Simulation summary

## Fr6H2BrCl3 (Cm, no. 8)
r2SCAN meta-GGA results
theoretical density: 4.887 g/cm3
avg. NN distance r_NN: 3.454 angstrom
lattice constant a: 25.94 angstrom
b-axis lattice constant: 4.944 angstrom
cell length c: 8.567 angstrom
conventional unit cell angle β: 109.3 °

## Nb-Al compound Nb4Al3 (P6/mmm, no. 191)
HSEsol results
calculated band-gap energy: 0.00 eV

## sodium indium oxide (NaInO2) (R3m, no. 160)
r2SCAN meta-GGA results
volume: 12.7 Å^3/atom

## Sr-Mg-Sn-Al compound SrMgSn2Al (I-4m2, no. 119)
DFT (PBEsol) results
electrical resistivity at 300 K: 33.3 micro-ohm cm

## cesium magnesium arsenide (CsMgAs) (P4/nmm, no. 129)
N12-SX results
calculated minimum direct band gap: 1.881 eV

## ordered Mg0.25Cd0.5Zn0.25Se (R3m, no. 160)
DFT (PBEsol) results
remark: without LO-TO splitting
highest phonon wavenumber at q = 0 (without LO–TO splitting): 299 1/cm

## Rb3ClBr2 (P-3m1)
HSE06 hybrid DFT results
frequency of the lowest Γ-point optical mode (negative values denote imaginary frequencies): 44.33 1/cm

## calcium tin sulfide (CaSn2S3) (I4/mmm, no. 139), +1.5% strain along the [100] axis, no transverse cell relaxation
DFT (PBEsol) results
avg. NN distance r_NN: 2.826 angstrom
shortest Ca–neighbor distance in the first coordination shell: 2.815 angstrom
maximum first-shell Ca–neighbour separation r_max: 2.878 angstrom

## Hf2MoSiC4 (P3m1), +1.5% uniaxial strain along [1-100]
r²SCAN+SOC results
density of states N(E) averaged over approximately E_F ± 0.2 eV: 0.277 states/eV per atom

## RuNi2Cu (P-6m2), -0.5% biaxial strain in the (11-20) plane
r2SCAN meta-GGA results
remark: without LO-TO splitting
highest phonon wavenumber at q = 0 (without LO–TO splitting): 289 1/cm

## PbSiGe2 (C2/m), +2% uniaxial strain along [010]
AM05 results
density of states N(E) averaged over approximately E_F ± 0.2 eV: 0.074 states/eV per atom

## ordered AuIn0.5Al0.5SSe (C2, no. 5)
MVS results
electron effective mass m*: 0.31 m0

## Y-In compound Y2In (P63/mmc, no. 194)
PBEsol+U results
density of states N(E) averaged over approximately E_F ± 0.2 eV: 1.392 states/eV per atom

## ordered KNa0.5Li0.5Te0.75Se0.25 (Fmm2, no. 42)
r2SCAN meta-GGA results
ε_∞ (isotropic average): 3.885
directionally averaged long-wavelength refractive index: 1.971

## zinc lead tin telluride (ZnPbSn2Te4) (P2/m, no. 10)
r²SCAN-L results
density of states N(E) averaged over approximately E_F ± 0.2 eV: 0.171 states/eV per atom

## calcium silver aluminum telluride (Ca2AgAlTe4) (I-42m, no. 121)
DFT (PBEsol) results
c11: 36.52 GPa
c12: 32.70 GPa
c13: 32.31 GPa
c33: 51.42 GPa
c44: -4.11 GPa

## ordered Mg0.8Cd0.2O (C2/m, no. 12)
r2SCAN meta-GGA results
remark: doubtful
harmonic mean of the directional hole effective masses: 2.040 m0

## Pb6S5Te (C2/m, no. 12)
HSE06 hybrid DFT results
calculated minimum direct band gap: 0.919 eV

## Sc4As3Se (Cmmm, no. 65), using the Sc4As3S cell parameters
vdW-DF-C09 results
density of states N(E) averaged over approximately E_F ± 0.2 eV: 0.240 states/eV per atom

## Rh-Al compound RhAl3 (Pm-3n, no. 223)
DFT (PBEsol) results
density of states N(E) averaged over approximately E_F ± 0.2 eV: 0.170 states/eV per atom
Voigt–Reuss–Hill shear modulus: 94.04 GPa
Hill Young's modulus E_H: 232.1 GPa
energy per atom referenced to the P63/mmc structure: 45.80 meV per atom
polycrystalline Poisson's ratio ν (Hill average): 0.234
aggregate compressional wave velocity V_P: 7.157 km s⁻¹

## ordered NbAs0.5P0.5 (Pc, no. 7)
PBEsol+DMFT results
largest screened d-shell local moment in the paramagnetic phase: 0.035 μ_B
largest instantaneous d-shell moment m_inst: 1.725 μ_B

## Ta2AlC MAX phase
PBEsol+SOC results
calculated band-gap energy: 0.00 eV
measured: band gap 0 eV (211 MAX phase, a metal, no gap)

## Be-Os-Pb compound BeOsPb (I4mm, no. 107)
MACE-MPA-0 (machine-learned potential) results
frequency of the lowest Γ-point optical mode (negative values denote imaginary frequencies): 50.27 1/cm

## ordered Rb0.5K0.5LiSe (P4mm, no. 99), biaxial ε_∥ = +3%, (110) plane
DFT (PBEsol) results
remark: without LO-TO splitting
highest phonon wavenumber at q = 0 (without LO–TO splitting): 353 1/cm